At the r2SCAN level, ordered Sc2PSe0.5S0.5 in I-4m2 (remark: metallic, and in good metals electrons carry most of the heat) shows a Pugh's ratio B/G of 1.44, a longitudinal speed of sound of 6.98 km/s, a transverse wave speed c_T of 4.19 km/s, a mean acoustic wave velocity of 4.64 km/s, a characteristic Debye temperature Θ of 518 K and a minimum lattice contribution to the thermal conductivity of 1.2 W m-1 K-1.